Computed values

Within r2SCAN, B1 LuS is found to have a spin polarisation of the current, negative for the minority spin of 0.00 %, a lowest plasma frequency of any direction of 7.37 eV, a highest plasma frequency of any direction of 7.37 eV, a resistivity times mean free path of 9.4 10⁻¹⁶ Ω m², a resistivity times mean free path, along the best axis of 9.4 10⁻¹⁶ Ω m² and a resistivity times mean free path, along the worst axis of 9.4 10⁻¹⁶ Ω m².
Within rev-vdW-DF2, HfTiS6 [P-1] is found to have a net moment of 0.0 μB per atom.
GeP2 [Pa-3] was studied in r2SCAN, where its volume equals 18 Å³ per atom.
MgTe [R-3m] was studied in HSE06, where its calculated band gap equals 1.8 eV. When MgTe (phase not stated) is measured, the band gap is 3.6 eV.
Within r2SCAN, the (103) surface of YAlO [P4/nmm] is found to have a surface energy of 0.9 J/m².
Zr3Al3C5 [P6_3/mmc] (wavelength: 690, thickness: 10) was studied in r2SCAN+rVV10, where its least plasma energy over polarisations equals 0.54 eV, its ratio of the second-greatest to the greatest of the three principal plasma energies equals 1, its width of the clear window above the lowest plasmon equals 0.13 eV, its reflectance at 690 nm equals 42 %, its plasmonic quality −ε1/ε2 at 690 nm equals 0.00 and its lightness L* equals 59.
Within HSE06, Li3InP2 [I-42d] is found to have an energy of formation of -0.7 eV per atom.
SrZrSeS2 [Pnma] (start: r²SCAN) was studied in G₀W₀@r2SCAN, where its least direct gap by G0W0 from r2SCAN equals 2.00 eV and its excess of the least direct gap over the band gap by G0W0 from r2SCAN equals 0.00 eV.